Computed values

tetragonal Fe2Ir5Ni2Si (P4/mmm) / PET-OMat-S (machine-learned potential) / bulk modulus K: 212 GPa
RhCo2 (Fd-3m) / r2SCAN / bulk modulus K: 228 GPa
cubic TaFe4Zn (F-43m) / PBEsol / bulk modulus K: 219 GPa
monoclinic K2S5 (C2/m) / PBEsol / bulk modulus K: 22 GPa
Y2ZrP3 (P-3m1) / MACE-MPA-0 (machine-learned potential) / bulk modulus K: 103 GPa
Pt3PdCo4 (P4mm) / EAM (force field) / bulk modulus K: 223 GPa
Ti2ZrC (P63/mmc) / PBEsol / bulk modulus K: 128 GPa
tetragonal TaPd5Si (P4/mmm) / r2SCAN / bulk modulus K: 202 GPa
monoclinic CaSc2TiP4 (P2/m) / MACE-MPA-0 (machine-learned potential) / bulk modulus K: 86 GPa
orthorhombic TiSn4 (Cmmm) / rVV10 / bulk modulus K: 59 GPa
tetragonal CuNiPt6 (I4/mmm) / EAM (force field) / bulk modulus K: 240 GPa
hexagonal ZrNi6Ge6 (P6/mmm) / PBEsol / bulk modulus K: 170 GPa
FePdNi (I4mm) / r2SCAN / bulk modulus K: 188 GPa
tetragonal CoFeAs (P4/nmm) / PET-OMat-S (machine-learned potential) / bulk modulus K: 129 GPa
hexagonal Xe (P6_3/mmc) / PET-MAD-S 1.6+D3(BJ) (machine-learned potential) / bulk modulus K: 4 GPa [observed: bulk modulus = 4.3 GPa (hcp, high-pressure phase)]
V4AuAlB2 (P-6m2) / PBEsol / bulk modulus K: 177 GPa
rhombohedral RbLi2AsCl6 (R-3) / SevenNet-l3i5 (machine-learned potential) / bulk modulus K: 14 GPa
tetragonal CoCu5Ni2 (I4/mmm) / PBEsol / bulk modulus K: 188 GPa
TaNbO4 (Pmn21) / MACE-MPA-0 (machine-learned potential) / bulk modulus K: 215 GPa
orthorhombic Ga3Al4As6Sb (Imm2) / PET-MAD-S 1.6 (machine-learned potential) / bulk modulus K: 64 GPa
In5GaP4Sb2 (Pmm2) / PET-MAD-S 1.6 (machine-learned potential) / bulk modulus K: 58 GPa
orthorhombic BaSmGe2 (Cmcm) / PET-OMat-S (machine-learned potential) / bulk modulus K: 42 GPa
orthorhombic Sr2AuSn (Amm2), in the Sr2AuAl lattice / MACE-MPA-0 (machine-learned potential) / bulk modulus K: 40 GPa
Pb3Si4C2Ge5 (R3m) / PET-OMAD-S (machine-learned potential) / bulk modulus K: 67 GPa